First-principles data

[ωB97X-V] transition state of the gas-phase abstraction Ni(tmeda)Cl2 + NH2 → Ni(CH3N(CH2)CH2CH2N(CH3)CH3)Cl2 + NH3, doublet path; tmeda: tetramethylethylenediamine (remark: spin-contaminated): imaginary frequency magnitude = 1194 cm-1, additional inter-reactant Ni–N bond distance = 1.93 Å, Mayer bond order of the additional Ni–N bond between the two reactants = 0.64, Hirshfeld charge of the first reactant fragment = -0.07 e, fragment spin population of reactant 1 = 0.53
[DD-RSH-CAM] B-niobia (C2/c), iron substitutional on niobium (remark: a charge may not be stable; this method missed its lab check on levels): zero-phonon transition energy for electron capture by the q = -1 defect = 2.80 eV, Franck–Condon relaxation energy on electron trapping by the -1 charge state = 1.77 eV, average phonon energy for electron capture in charge state -1 = 50 meV, lower bound on the Huang–Rhys factor S for electron capture in charge state -1 = 35.4, classical NMP barrier (e⁻ capture, initial charge state -1) = 0.15 eV, emission maximum assuming radiative electron capture by a center of charge -1 = 1.03 eV
[r²SCAN+rVV10] CoSi2(001)/Pca2_1-Hf0.5Zr0.5O2(001)/CoSi2(001) junction in short circuit with Si termination of both electrodes, 12 cation planes thick, ordered alloy, fluorite-type CoSi2 strained to fit the film, abrupt single-domain model, polarization counted from cubic fluorite (remark: not checked against measurements; the electrode is strained by up to 5.1%): out-of-plane internal field E_int in the film (positive if parallel to the polarization) = 0.0 MV/cm
[DFT (LDA)] rutile cell of 16 TiO2 formula units with 1 Ti replaced with Dy and 1 H inserted interstitially, lowest arrangement found, stress-free, space group P1, the ideal rutile cell's axes a ≤ b (remark: not checked against measurements; the rutile cell can't hold a distortion that may lower it): a-axis lattice constant = 4.532 Å, b lattice parameter = 4.629 Å, cell parameter along the c axis = 2.961 Å, V/f.u. = 31.05 Å³, maximum absolute deviation of the lattice angles α, β, γ from 90° = 0.8 deg
[DFT-HSE06] germanium, complex formed by an interstitial hydrogen atom and carbon at a substitutional site, at the measured lattice, charge 0, C3v symmetry, local vibrational mode: the 2nd highest of 4, a bend or wag of H across its bond to C, 2-fold degenerate: harmonic frequency calculated in the 64-atom host supercell with one k-point = 955 cm-1
[DFT-HSE06] magnesium zinc selenide MgZn3Se4 (P-43m), platinum substitutional on zinc, an ordered alloy, with the pure elements as reservoirs (remark: a hybrid suits this metal reservoir poorly; not checked against measurements): defect formation energy with EF halfway between the VBM and CBM = 2.84 eV, most stable charge state with the Fermi level at midgap = 0.00 e, charge-state +1 formation energy (EF at the VB maximum) = 2.15 eV, charge-state 0 formation energy (EF at the VB maximum) = 2.84 eV, charge-state -1 formation energy (EF at the VB maximum) = 4.46 eV, charge-state -2 formation energy (EF at the VB maximum) = 6.92 eV
[PBEsol ΔSCF on r²SCAN+rVV10 geometries] fluorinated (110) surface of rutile SnO2 with 4.7 terminal and 4.7 bridging F atoms per nm², O atom (in Cl2MoO2; bonded to Mo, and to Sn of the surface) of reacted MoO2Cl2 (turned into Cl2FMoO2 (with F from the slab, on F and Sn)), coverage 0.78 per nm² (remark: not checked against measurements; other products may be lower): O 1s core-electron binding energy shift (ΔCEBE) relative to O bound to Mo in an isolated MoO2Cl2 molecule = -1.24 eV
[PW6B95-D3(BJ)//ωB97X-D3(BJ)] gas-phase ligand transfer Ir(hfacac)(CO)2 + Al(CH3)3 -> Ir(CH3)(CO)2 + Al(hfacac)(CH3)2, hfac: hexafluoroacetylacetonate (remark: not checked against measurements): ΔH‡ (298 K, singlet path, vs. separated reactants) = 8.8 kJ mol⁻¹